| Compound | Case | Method | Remark | ω_harm (intensity-weighted mean) [cm^-1] |
|---|---|---|---|---|
| amorphous SiO2 with 4.1 OH/nm² | band of the Si-O stretch of OH bonded to Si (the higher in wavenumber of 2 such; 2 modes per cell) at the reacting site after the step O-H* + SiMe3(NMe2) → O-SiMe2(NMe2)* + CH4, 1.5 nm² cell | DFT-PBEsol | such values missed their lab check in r2SCAN+rVV10; one small patch, and a learned potential made the glass; the product may have lower forms | 979 |